Computed values

amorphous Si50B44P6 oxide by r2SCAN+rVV10 (remark: a learned potential made the glass) -> mean Born charge (B) 2.25 e, mean Born charge (O) -1.55 e, mean Born charge (P) 3.31 e, mean Born charge (Si) 3.23 e
amorphous Ti48Ta25Ge20Nb7 oxide by r2SCAN+rVV10 (remark: a learned potential made the glass) -> mean Born charge (Ge) 3.97 e, mean Born charge (Nb) 6.11 e, mean Born charge (O) -2.42 e, mean Born charge (Ta) 6.21 e, mean Born charge (Ti) 5.02 e
TiHfNbSiOx glass (Ti:Hf:Nb:Si = 64:14:13:9) by r2SCAN+rVV10 (remark: a learned potential made the glass) -> mean Born charge (Hf) 5.39 e, mean Born charge (Nb) 6.09 e, mean Born charge (O) -2.53 e, mean Born charge (Si) 4.01 e, mean Born charge (Ti) 5.20 e
ZnWSnOx glass (Zn:W:Sn = 69:19:12) by r2SCAN+rVV10 (remark: a learned potential made the glass) -> mean Born charge (O) -2.02 e, mean Born charge (Sn) 4.01 e, mean Born charge (W) 5.30 e, mean Born charge (Zn) 2.24 e